First-principles data

Formula  Symmetry  Case  Theory  Remark  Result
hexagonal Ta2AlC  No. 194  vacancy-assisted scandium migration, starting from an Sc_Al–V_Al pair, whose minimum-energy arrangement puts Sc on the Ta sublattice  r2SCAN  not checked against measurements; activation energies built on it missed their lab check  migration barrier (within the (001) plane) 1.25 eV; top of the highest hop in which the guest moves (above the lowest guest-vacancy pair) 1.25 eV
ZrSi2  Cmcm  Au migration by the vacancy mechanism, on Si's site, paired with a vacancy of Si, axes c < a < b  optB86b-vdW on r2SCAN geometries  not checked against measurements; activation energies built on it missed their lab check  migration barrier (along [100]) 1.26 eV; upper bound on the migration barrier (within the (010) plane) 1.26 eV; upper bound on the migration barrier (in all three dimensions) 2.28 eV; top of the highest hop in which the guest moves (above the lowest guest-vacancy pair) 1.26 eV
diffusion of the pair of substitutional Ta and a vacancy on Ti sites in bulk C54 TiSi2  -  -  PBEsol  not checked against measurements  migration barrier 4.98 eV
hexagonal tungsten carbide  No. 187  vacancy-assisted titanium migration, occupying the W lattice site, associated with a missing W atom  PBEsol on r2SCAN geometries  not checked against measurements; activation energies built on it missed their lab check  migration barrier (within the (001) plane) 3.88 eV; upper bound on the migration barrier (in all three dimensions) 4.24 eV; top of the highest hop in which the guest moves (above the lowest guest-vacancy pair) 2.28 eV
trigonal ditungsten carbide  No. 162  vacancy-assisted magnesium migration, occupying the W lattice site, associated with a missing W atom  PBEsol on r2SCAN geometries  not checked against measurements; activation energies built on it missed their lab check  migration barrier (within the (001) plane) 3.23 eV; upper bound on the migration barrier (in all three dimensions) 3.33 eV; top of the highest hop in which the guest moves (above the lowest guest-vacancy pair) 1.50 eV
nickel  -  v_Ni-mediated Zr_Ni diffusion, path: the lowest for long-range travel  RPBE  -  migration barrier 1.17 eV
diffusion of the pair of substitutional Nb and a vacancy on Ni sites along the Σ3 (112)[1-10] symmetric tilt grain boundary in CsCl-type NiAl  -  -  RPBE  not checked against measurements; a path might leave an antisite behind; a lower path may exist  migration barrier (along [11-1]) 2.79 eV
cubic ruthenium monosilicide  No. 221  vacancy-assisted copper migration, occupying the Ru lattice site, associated with a missing Ru atom  PBEsol on r2SCAN geometries  not checked against measurements; an upper bound; activation energies built on it missed their lab check  migration barrier (in all three dimensions) 3.60 eV; top of the highest hop in which the guest moves (above the lowest guest-vacancy pair) 1.90 eV
NbN  P-6m2  Ga migration by the vacancy mechanism, on Nb's site, paired with a vacancy of Nb  PBEsol on r2SCAN geometries  not checked against measurements; activation energies built on it missed their lab check  migration barrier (within the (001) plane) 2.74 eV; upper bound on the migration barrier (in all three dimensions) 3.46 eV; top of the highest hop in which the guest moves (above the lowest guest-vacancy pair) 0.52 eV
hexagonal zirconium diboride  No. 191  vacancy-assisted rhodium migration, occupying the Zr lattice site, associated with a missing Zr atom  RPBE on r2SCAN geometries  not checked against measurements; activation energies built on it missed their lab check  migration barrier (within the (001) plane) 4.53 eV; top of the highest hop in which the guest moves (above the lowest guest-vacancy pair) 2.35 eV
hexagonal niobium diboride  No. 191  vacancy-assisted platinum migration, occupying the Nb lattice site, associated with a missing Nb atom  optB86b-vdW on r2SCAN geometries  not checked against measurements; activation energies built on it missed their lab check  migration barrier (within the (001) plane) 4.94 eV; upper bound on the migration barrier (in all three dimensions) 7.67 eV; top of the highest hop in which the guest moves (above the lowest guest-vacancy pair) 0.51 eV
ZrSiO4  I41/amd  Pt migration by the interstitial mechanism, path: the lowest for long-range travel along one line, charge 0  PBEsol  not checked against measurements  migration barrier 0.85 eV